Formula & Space group & Functional & Formation energy [eV/atom] \\
\hline
chalcopyrite BCuSe$_{2}$ & I$\bar{4}$2d, No. 122 & r2SCAN+rVV10 & -0.19 \\